Calculated properties

AgSnCl3 (space group R-3), (0001) surface, 12.0 Å film by LDA → ionization potential 6.86 eV
Mo2SSeTe2, neutral Te vacancy (V_{Te}) (site 2 of 2) in a sheet, 36-atom supercell by PBEsol (remark: doubtful) → ionization potential 5.25 eV
Na2LiRhH6 (space group Fm-3m), (110) surface, 5.1 Å film by LDA → ionization potential 5.27 eV
CsSbF4 (space group C2), (100) face, 11.3 Å thick film by HSE06 → ionization potential 7.55 eV